| Compound | Symmetry | System | Theory | Remark | Result |
|---|---|---|---|---|---|
| CuO8P2V | P21/m, No. 11 | - | r²SCAN+U+rVV10 | - | formation energy -2.17 eV atom⁻¹ |
| CCu16S32Sn7Zn8 | Cm, No. 8 | - | r²SCANh | - | calculated E_g 1.25 eV |
| copper magnesium tin selenide | I-4, No. 82 | - | r²SCAN+rVV10, without spin-orbit coupling, averaged at 300 K, over all directions | - | average hole effective mass 0.89 m0 |
| (110)-oriented iron monoaluminide surface | P4/mmm, No. 123 | - | r2SCAN meta-GGA | - | surface energy 1.90 J/m2 |
| wurtzite indium nitride | - | Zn_{i} center | r2SCAN meta-GGA | - | binding energy of an extra zinc atom to the host lattice -2.96 eV; single-Zn insertion potential -1.48 V; ΔV_rel(Zn_i) 17.8 Å^3; net spin moment change of the simulation cell after inserting one zinc atom 0.00 μB |
| (130)-oriented CGaV3 surface | Cmcm, No. 63 | - | the study of adsorption in HSE06+D4 (starting from r²SCAN's structures) | - | energy change on hydrogen adsorption using the HSE06 hybrid functional with Grimme's D4 dispersion -1.28 eV; energy change on chlorine adsorption using the HSE06 hybrid functional with Grimme's D4 dispersion -2.40 eV; hydrogen adsorption energy minus chlorine adsorption energy using HSE06 with the D4 dispersion correction 1.11 eV |
| MnO48Sc7W12 | P1, No. 1 | - | PBE0 | the magnetic order is undecided | largest site-resolved magnetic moment 3.33 μB; J_s 0.04 T |
| tin monoxide | Cmce, No. 64 | - | r2SCAN meta-GGA | - | electronic part of the relative permittivity at the r²SCAN level 7.26 |
| La32N31P | Pm-3m, No. 221 | - | r²SCAN, harmonic | - | softest optical mode frequency at the Γ point (r2SCAN, negative for an unstable mode) -197 cm⁻¹; frequency of the top phonon branch at Γ at the r2SCAN level, ignoring LO-TO splitting 472 cm⁻¹; lowest cell-doubling phonon frequency (r2SCAN, negative if imaginary) -144 cm⁻¹; largest imaginary phonon frequency (r2SCAN, given as negative, 0 if none) -197 cm⁻¹; phonon cutoff frequency from r2SCAN 502 cm⁻¹ |
| SbSe3Y | Pnma, No. 62 | - | HSE06+D3 | - | formation energy -1.21 eV atom⁻¹ |
| C3GeTi4 MAX phase | - | - | r2SCAN meta-GGA | - | bulk modulus B 201 GPa |
| Sm2Au2Cd | P4/mbm | - | r²SCAN+rVV10 | - | volume 23.9 Å3/atom |
| (10-3)-oriented titanium tritelluride surface | P21/m, No. 11 | - | r²SCAN+D4 | perhaps lowered by a distortion | surface energy 0.22 J/m2 |
| (-111)-oriented AsNiO3 surface | P1, No. 1 | - | r2SCAN meta-GGA | may be polar | surface energy 0.76 J/m2 |
| BiFO6Ta2 | Imma, No. 74 | - | HSE06 hybrid DFT | - | calculated E_g 3.80 eV |
| Ag2Pd3S | P4132, No. 213 | - | r2SCAN meta-GGA | - | magnetic moment per atom 0.00 μ_B/atom |
| Bi3S6Y | P21/m, No. 11 | - | r²SCAN+rVV10 | - | formation energy -0.93 eV atom⁻¹ |
| SrCd4Sn2 | P42/mnm | - | r2SCAN meta-GGA | - | magnetic moment per atom 0.00 μ_B/atom |
| CuGaS4Zn2 | Cm, No. 8 | - | HSE06 hybrid DFT | - | magnetic moment per atom 0.00 μ_B/atom |
| Hf2MgO5 | Cmcm, No. 63 | - | HSE06 hybrid DFT | - | formation energy -3.40 eV atom⁻¹ |
| Cr3GaMg2S8 | R-3m, No. 166 | - | r²SCAN+rVV10 | - | formation energy -1.19 eV atom⁻¹ |
| Y10C3Sb4 | I4/mmm | - | r2SCAN meta-GGA | - | modulus of rigidity (G) 48 GPa; tensile modulus 120 GPa |
| orthorhombic calcium hafnate | Pnma, No. 62 | - | r2SCAN meta-GGA | - | calculated density 6.97 g/cm^3; decomposition energy (negative if stable) -38 meV atom⁻¹; cohesive energy E_c 7.05 eV atom⁻¹ |
| NbAu | P4/nmm | - | r2SCAN meta-GGA | the magnetic order is undecided | magnetic moment per atom 0.00 μ_B/atom |